an AsNiY(0001) slab (P63/mmc, No. 194) (spin polarization neglected) was studied in DFT-PBEsol, where its E_vac − EF equals 2.3 eV.